First-principles data

1. VHfW2S8 (Pma2), 2/2 superlattice: r2SCAN+D3(BJ) average distance from Hf to its 6 nearest neighbors 2.498 Å